When Li2Mo3Se4 [#1] is calculated with r²SCANh, the calculated lowest direct bandgap is 2.11 eV, the calculated E_gap with SO coupling is 2.04 eV, the ρ_calc is 6.11 g/cm3 and the formation energy ΔEcp relative to the most competing phases is -11 meV/atom.
We ran r2SCAN on the point defect O_i in niobium digermanide [#139] (remark: in a cell of 15 atoms) and found that its binding energy Eb of one inserted O atom is 0.90 eV and its change in cell volume induced by one extra oxygen atom is 11.5 Å³.
When Cs2SnTe4 [C2/m] is calculated with r²SCAN+rVV10, the formation enthalpy is -0.7 eV/atom.
We ran r2SCAN on the (010) Zr6SiBr8Cl4 surface [#2] and found that its specific surface energy is 0.1 J/m2.
We ran derived from r²SCAN, and from the RPA on the lowest face (on RPBE's orbitals, with r²SCAN's relaxation) on Sr4Hf3O10 [I4/mmm] and found that its Griffith critical stress intensity factor from the random-phase approximation is 0.67 MPa √m.
When Zn2Mo3O8 [#186] is calculated with r²SCAN+U+rVV10, the bulk modulus B is 197 GPa.
We ran r2SCAN on the (112) Nb3Ni2Si surface [#63] (without spin polarization) and found that its specific surface energy is 2.3 J/m2.
When potassium hexafluoroantimonate(V) [#206] is calculated with r2SCAN, the ρ_calc is 3.49 g/cm3, the formation energy ΔEcp relative to the most competing phases is -244 meV/atom and the atomization energy per atom is 3.86 eV/atom. Experimentally, it has a density of 3.457 g/cm³ (cubic).
We ran r²SCAN+rVV10 on ZrCu2As2 [P63/mmc] and found that its magnetic moment is 0.0 μ_B/atom.
When the (112) surface of Cs2GaReN4 [I-4] is calculated with r²SCAN+rVV10, the specific surface energy is 0.8 J/m2.
We ran r2SCAN on YZr3N4 [P63mc] and found that its calculated band-gap energy is 0.0 eV.
When Y2Bi2O7 [#20] is calculated with r2SCAN, the formation enthalpy is -2.4 eV/atom.
When InAlSe3 [#9] is calculated with r2SCAN, the formation enthalpy is -0.8 eV/atom.
We ran r2SCAN on CaSc7Ta2C6Cl6 [#12] and found that its average surface energy γ_avg of the Wulff particle is 0.83 J/m2, its surface area fraction of the dominant form on the equilibrium crystal shape is 42 %, its flatness of the crystal's equilibrium form is 1.58, its elongation of the crystal's equilibrium form is 1, its sphericity (Wulff construction) is 0.83 and its nanoparticle formation energy (size 5 nm) is -1.425 eV/atom.
When Be2SiC2 [Pmm2] is calculated with r2SCAN, the magnetic moment is 0.0 μ_B/atom.
We ran r²SCAN+rVV10 on Tl2Pb2Se3 [#166] and found that its formation enthalpy is -0.6 eV/atom.
We ran HSE06 on Cs4TiO4 [P42/nmc] and found that its calculated band-gap energy is 4.8 eV.
We ran r2SCAN on MgCo10Zn4Si5 [I4/m] and found that its ρ_calc is 7.73 g/cm3, its formation energy ΔEcp relative to the most competing phases is 42 meV/atom, its atomization energy per atom is 4.15 eV/atom and its electronic DOS g(EF) is 0.30 per eV per atom.
We ran r²SCAN+rVV10 on the (1-10) surface of Bi14PdBr16 [P-1] and found that its specific surface energy is 0.2 J/m2.
When KMg2RhSb3O11(OH) [P-1] is calculated with HSE06, the calculated band-gap energy is 3.0 eV.
When the (10-17) Ti2P3 surface [#166] is calculated with r2SCAN, the work function φ is 4.8 eV.
We ran r²SCAN+D4 on the (20-1) monoclinic gallium(II) telluride surface and found that its ionisation energy is 5.2 eV. In experiments on GaTe (C2/m), the ionisation energy is 4.95 eV.
When Cu3TaTeSe3 [#160] is calculated with HSEsol, the formation enthalpy is -0.6 eV/atom.
When Sc3Ir4Hg2 [I4/mmm] is calculated with r2SCAN, the ρ_calc is 13.79 g/cm3, the formation energy ΔEcp relative to the most competing phases is 173 meV/atom, the atomization energy per atom is 5.22 eV/atom and the electronic DOS g(EF) is 0.31 per eV per atom.